Calculated properties

one aluminum atom adsorbed on the bare (0001) face of β-phase Si3N4 by transition-state theory on rev-vdW-DF2 with r²SCAN+rVV10's prefactor (remark: the same calculation in r2SCAN+rVV10 missed its lab check on barriers; it lies within the top layers, so is no ordinary adatom; the surface is metastable, as it has a lower form) => Γ_hop per path in the easiest direction at 25 °C 1.1e-10 s⁻¹, Γ_hop per path in the easiest direction at 100 °C 4.5e-06 s⁻¹, Γ_hop per path in the easiest direction at 250 °C 0.83 s⁻¹, Γ_hop per path in the easiest direction at 400 °C 700 s⁻¹